DFT results

r²SCAN+rVV10//rev-vdW-DF2 predicts that orthorhombic WO2 [Pnma] (remark: not checked against measurements) has a Gibbs formation energy at 200 °C under 1 bar O2, from solid W, harmonic phonons of -1.827 eV per atom, a Gibbs formation energy at 300 °C under 1 bar O2, from solid W, harmonic phonons of -1.763 eV per atom and a Gibbs formation energy at 400 °C under 1 bar O2, from solid W, harmonic phonons of -1.700 eV per atom.
harmonic transition-state theory on RPBE//rev-vdW-DF2 predicts that the reaction HCl* → Cl* + H* on Al/Sc-terminated Al3Sc(111) precovered with 8.6 Cl per nm² (surface cell area 1.16 nm²) has a log10 of the reverse reaction rate per site in s⁻¹ at unit coverages and 300 °C of 0.9 and a log10 of the probability of reaction per impinging gas molecule at 300 °C, provided the layer does not block it of -9.7.
optB86b-vdW on r²SCAN geometries predicts that a Co-for-Ti substitution (Co_Ti) in hexagonal C2SiTi3 [P63/mmc, hexagonal] (energetically preferred site among the inequivalent ones) (remark: not checked against measurements) has a dissolution energy of Co with elemental bulk Co and Ti as reference states of 2.67 eV.
r²SCAN + Boltzmann transport with a constant relaxation time predicts that tetragonal AlPt3 [P4/mbm, tetragonal] (structure optimized with r2SCAN) (remark: this method missed its lab check on Hall coefficients for a constant mean free path; the mean Hall coefficient's sign depends on the scattering that is assumed) has an ordinary Hall coefficient R0 at 295 K in a weak field parallel to a (negative for electron-like carriers) of 1.33 ×10⁻¹⁰ m³/C, a normal Hall coefficient at 295 K in a weak magnetic field parallel to c (negative for n-type conduction) of 3.24 ×10⁻¹⁰ m³/C and a low-field ordinary Hall constant at 295 K, averaged over field directions (positive if hole-like) of 1.97 ×10⁻¹⁰ m³/C.
PBE0-D3(BJ)/SMD//B3LYP-D4 gives the aqueous cleavage of the Si-O bond of Si(OH)2-O in the ring Si(OH)2O(Si(OH)2O)2 (a cluster model of strained SiO2) by water (helped by H3PO4) (3 further explicit waters, etchant at 1 mol/L, associative path) (remark: this method missed its lab check) a Gibbs free energy of the reactant complex relative to the separated reactants at 25 °C of 0.9 kJ mol⁻¹, a Gibbs free energy of the first transition state (Si-O bond formation) relative to the separated reactants at 25 °C of 34.7 kJ mol⁻¹, a ΔGIM relative to the sum of the isolated reactants (adduct intermediate, T = 25 °C) of 32.9 kJ mol⁻¹, a ΔG‡ of TS2 (Si–O scission with 3 H transfers, 25 °C) measured from the separated reactants of 64.3 kJ mol⁻¹ and a product-complex free energy at 25 °C, referenced to the free reactants of 15.5 kJ mol⁻¹.
rev-vdW-DF2//r²SCAN+rVV10 predicts that the reaction triazole → C2H2N3* + H* (by N-H scission, on the surface's metal atoms; triazole = 1,2,4-triazole) on TiN (100), bare (1.16 nm² supercell) (remark: r2SCAN+rVV10 missed its lab check on barriers) has an activation energy from the adsorbed state of 1.03 eV and a TS energy relative to separated reactants of 0.00 eV.
r²SCAN on HSE06 geometries gives Cd on a lattice site (Cd_Si) in diamond cubic Si (charge 0, spin 1, about C3v symmetry, nucleus: Si with 4 Si at 2.35 to 2.36 Å, 3.71 Å from the atom with the most spin, mean of 3 alike) (remark: the ground state is unsure; the isotropic part lacks core polarization) an A_iso(²⁹Si) of -6.74 MHz and an A_dip(²⁹Si) (A∥ = A_iso + 2A_dip) of -1.74 MHz.
ωB97M-V//ωB97X-D3(BJ) predicts that gaseous CCl2Br2 (name: dibromodichloromethane) has a C 2p character of the added electron's orbital in the geometry-optimised anion of 33 %, a Br 4p character of the added electron's orbital in the geometry-optimised anion of 31 %, a Cl 3p character of the added electron's orbital in the geometry-optimised anion of 16 %, a C 2s character of the added electron's orbital in the geometry-optimised anion of 14 %, an excess-electron MO fraction outside the free atoms' occupied AO shells (optimized anion) of 5 % and an rms radius of the added electron's orbital at the anion equilibrium geometry of 2.0 angstrom.
RPBE gives a single Ru adatom on a single pseudomorphic layer of Ta on W(110) (remark: the same calculation in r2SCAN+rVV10 missed its lab check on metal adatoms; the added element's arrangement is assumed) an adsorption energy relative to the free atom (negative = bound) of -6.106 eV.
r²SCAN+rVV10 gives niobium cluster (n = 2) on a monolayer WSe2 support (most favorable adsorption geometry found, cluster unreacted with the surface) (remark: this method missed its lab check) an energy gain per atom on clustering of isolated adatoms (positive if clustering is favourable) of 0.99 eV, a single-atom removal energy, referenced to an isolated adatom on the surface of 1.98 eV, a ΔE per atom relative to bulk metal of 4.08 eV and a per-atom atomization energy of the supported cluster, to free atoms and the bare surface of 2.67 eV.
HSE06-D3(BJ)//r²SCAN+rVV10 predicts that the reaction O-H* + Ru(tmm)(CO)3 → O-Ru(CO)3(tmm·H)* (Ru(tmm)(CO)3 = tricarbonyl(trimethylenemethane)ruthenium) at a full inhibitor layer of bis(dimethylamino)dimethylsilane (bound by SiMe2(NMe2)2 + H* → SiC4H12N* + C2H7N; 1.7 per nm²) on amorphous HfO2 surface with an OH density of 6.7 nm⁻² (1.19 nm² supercell) (remark: not checked against measurements; one patch of a glass that a learned potential made) has a TS energy relative to separated reactants of 1.63 eV, an activation energy from the adsorbed state of 2.24 eV, a shift of the transition-state energy by the inhibitor, inhibited less uninhibited surface, each at its best site of 1.23 eV and an adsorbed-product state energy with respect to the isolated reactants of 1.10 eV.
RPBE//rev-vdW-DF2 predicts that the Cl adatom on SiCl-precovered, Si-terminated CoSi2(111) (5.4 SiCl per nm²) (surface cell area 1.12 nm²) (remark: the same calculation in rev-vdW-DF2 missed its lab check on clean surfaces) has an adsorption energy (negative values indicate binding) of -2.45 eV and a shift in adsorption energy vs. the clean surface (positive if weaker) of 0.30 eV.
HSE06 (relaxed in HSE06) predicts that O interstitial in amorphous In-Ga-Zn-O (In:Ga:Zn = 10:1:1) (Fermi energy at EC, chemical potential set by ½O2) (remark: a learned potential made the glass; not checked against measurements, and a related check on crystals missed) has a std. dev. of formation energy over sites, q = 0 of 0.18 eV, a std. dev. of formation energy over sites, q = -1 of 0.35 eV and a std. dev. of formation energy over sites, q = -2 of 0.36 eV.
DFT (r2SCAN) predicts that interstitial Al in amorphous Ru80P20 (inserted into the largest voids, then relaxed, average over sites) (remark: a learned potential made the glass) has an atoms-in-molecules (AIM) charge on Al at the saddle of the easiest diffusion jump of 2.09 e, a VB(Al) at the TS of the lowest-Ea hop of 5.0 Å^3, a magnetic moment of Al at the saddle point of the lowest-barrier hop of 0.0 Bohr magnetons and an Al nearest-neighbor distance in the transition state of the easiest hop of 2.35 angstrom.
r²SCAN+rVV10//rev-vdW-DF2 predicts that CH3C(C)C(a) → CH3CC(a) + C(a) on the iridium (111) surface (remark: the same calculation in rev-vdW-DF2 missed its lab check) has an Ea from the adsorbed reactant of 1.11 eV.
rev-vdW-DF2 gives the reaction MoCp(CO)2(NO)* → Mo(CO)2(NO)* + (Cp)* on Mo(110) precovered with 1.1 (Cp) per nm² (1.75 nm² cell) (remark: this method missed its lab check on clean surfaces' barriers; it may split as it lands; DFT didn't follow the whole path) an Ea from the adsorbed reactant of 2.68 eV.